DFT results

Compound, Space group, System, Method, Remark, Result
"As-on-Al substitution close to the Al2O3/In0.5Ga0.5As(001) interface, In0.5Ga0.5As cation-terminated", -, "2.1 Å into the amorphous Al2O3 from interface 1, the upper cation-terminated (001) face of In0.5Ga0.5As against Al2O3, at a site bonded to 6 O, Fermi level at the VBM of In0.5Ga0.5As, against grey As and fcc Al", r²SCAN, one site in one model; includes a wider rearrangement of the stack; not converged with the cell's size; not checked against measurements, formation energy for a defect charge of 0 5.79 eV
"CF2 on fluorine-treated MgO(111), bridging F density 13.1 nm⁻²", -, 1.09 intact molecules per nm², HSE06-D3//r2SCAN+rVV10, not checked against measurements, adsorbate binding energy Eb (more negative = stronger binding) -0.15 eV
intermediate formed when BBr3 undergoes gas-phase ligand exchange with TiCl4 to yield BBr2Cl and TiBrCl3, -, "spin singlet, original and newly formed bonds coexisting", ωB97X-D3(BJ), -, boron–bromine distance for the bond that the reaction cleaves 2.04 angstrom; B-Br Mayer bond order (bond broken by the reaction) 0.96; titanium–chlorine distance for the bond that the reaction cleaves 2.61 angstrom; Ti-Cl Mayer bond order (bond broken by the reaction) 0.44; B-Cl internuclear distance for the bond formed in going from reactants to products 1.86 angstrom; MBO of the B–Cl bond that forms in the reaction 1.01
bilayer of a-Al2O3 on top of a-InGa3Zn2O8, -, "O atom (bonded to 1 Al at 1.74 Å, 1 Zn at 1.97 Å and 1 In at 2.18 Å; 3.1 Å from the defect's centre; 2.0 Å into the amorphous InGa3Zn2O8 from the interface) at an O vacancy with added S (charge 0; 0.6 Å into the amorphous Al2O3 from the interface) in a stack", PBEsol ΔSCF on HSE06 geometries, atoms' shifts narrowly missed their lab check; one small model of the interface; includes a wider rearrangement of the stack, "ΔBE (O 1s, same atom, with defect minus without) 0.28 eV; contribution of initial-state effects to the oxygen 1s XPS shift compared with the same atom without the defect 0.40 eV; O 1s chemical shift due to final-state effects, relative to the same atom in the defect-free system -0.12 eV"
zinc-blende SiC, -, "Cr-for-Si substitution, 3C polytype, charge 0, spin 1, about Td symmetry, nucleus: Si with 4 C at 1.89 Å, 4.36 Å from the atom with the most spin, mean of 6 alike", r2SCAN on HSE06 geometries, the isotropic part lacks core polarization, isotropic hyperfine constant a(²⁹Si) -0.65 MHz; ²⁹Si anisotropic hyperfine parameter b (with A∥ = a + 2b) -0.21 MHz
bilayer of GaSe-type GaInS2 (S-In-Ga-S from the bottom) on GaSe midway between AbbA BccB and AbbA CaaC stacking, -, "sites labeled bottom to top, uppercase for anions and lowercase for cations, strained to the same lattice parameter", optB86b-vdW, not checked against measurements, electrostatic potential jump from the vacuum below to the vacuum above 247.9 mV
B impurity in a Σ13 [-111](431) symmetric tilt boundary of BCC W, -, "interstitial, 0.98 solute atoms/nm²", PBEsol+SOC + Landauer transport, the same calculation in r2SCAN missed its lab check on pure metals' clean boundaries; the functionals differ widely on the added resistance; may not be converged, increase in resistance-area product over the clean boundary -0.010 fΩ m²; specific resistance 1.54 fΩ m²; mean electron reflectivity 54.1 %; areal Landauer conductance 0.3523 ×10¹⁵ S/m²
InP, F-43m, "lattice P atom given an initial recoil energy, [0.17 -1 0.01] recoil in a 144-atom cell at 0 K, 4-fold In coordination, launched 48° from the vector to a bonded neighbour, initial line of flight passing 1.7 Å from the In atom 4.6 Å ahead", r2SCAN molecular dynamics, -, peak kinetic energy of any non-PKA atom (17.2 eV recoil) 1.9 eV
zinc-blende GaAs, F-43m, "N on As's site next to Si on Ga's site, charge 0, spin 1/2, about Cs symmetry, nucleus: Ga with 4 As at 2.45 to 2.48 Å, 7.59 Å from the atom with the most spin, mean of 2 alike", r2SCAN on HSE06 geometries, this charge is never the stable one; probably depends on the cell's size, integrated spin magnetization in the atom's Voronoi volume 0.018 electrons
reaction Ni(tmeda)Cl2* → NiCl2* + tmeda* on Ni/Si-terminated NiSi(111) precovered with 2.6 Si per nm², -, "1.54 nm² cell, tmeda: tetramethylethylenediamine", rev-vdW-DF2, the saddle has no imaginary mode on a rigid slab; the surface itself rearranges; DFT didn't follow the whole path; further bonds break past the saddle, Ni-N bond length in the transition state (breaking bond) 2.84 angstrom; Bader charge on the adsorbate in the transition state (net) -0.96 e; zero-point vibrational energy correction to the forward reaction barrier -0.03 eV
bixbyite In2O3, -, "Rh-for-In substitution, In site with O coordination number 6 and average bond distance 2.18 Å, supercell moment 2 μB for charge +2, 1 μB for charge +1", HSE06, -, "mass-weighted displacement ΔQ between charge states +2 and +1 1.97 amu^½ Å; max. atomic displacement, +2/+1 0.16 angstrom"
zero-bias junction of FE Hf0.5Zr0.5O2(001) (Pca2_1) with O-terminated RuO2(100) on both sides, -, "8 cation planes thick, ordered alloy, rutile RuO2 strained to fit the film, abrupt single-domain model, polarization counted from cubic fluorite, with 1/2 O removed and 1/2 N added for each outermost cation at its top interface, polarized away from the top interface, planes counted from the interface that the polarization points away from", r2SCAN+rVV10, not checked against measurements; an electrode reconstructed, cation ⟨q_Bader⟩ in cation layer 1 2.63 e; cation ⟨q_Bader⟩ in cation layer 2 2.67 e; cation ⟨q_Bader⟩ in cation layer 3 2.67 e; cation ⟨q_Bader⟩ in cation layer 4 2.67 e; cation ⟨q_Bader⟩ in cation layer 5 2.67 e; cation ⟨q_Bader⟩ in cation layer 6 2.67 e